DFT results

compound, symmetry, theory, remark, ΔH_mix relative to ZnGa2Po4 (Fmm2) and ZnGa2Te4 (Fmm2) [meV atom⁻¹]
ZnGa2Po3Te, Cm, SCAN0, doubtful: it includes the strain energy of another functional's geometry, 1.387